Calculated properties

Calculations on orthorhombic Sr4CoNbO8 in Cmmm with DFT (r2SCAN) yield a formation energy of -2.85 eV atom⁻¹.
With HSE06 with spin-orbit coupling where it matters, at 300 K, we obtain for rhombohedral ZnGaAsS in R3m a hole density-of-states effective mass (HSE06) of 0.39 m0.